Computed values

Within HSE06 hybrid DFT, CaYAlGeO6 (Pc) is found to have a static dielectric constant of 16.6.